Computed values

[r2SCAN+U] NbWO5 [C2/c]: average QTAIM atomic volume of Nb = 9.1 Å^3, average QTAIM atomic volume of W = 10.0 Å^3, average QTAIM atomic volume of O = 13.3 Å^3
[DFT (r2SCAN)] TiNbVMo [F-43m]: average QTAIM atomic volume of Ti = 11.1 Å^3, average QTAIM atomic volume of Nb = 17.6 Å^3, average QTAIM atomic volume of V = 14.0 Å^3, average QTAIM atomic volume of Mo = 22.2 Å^3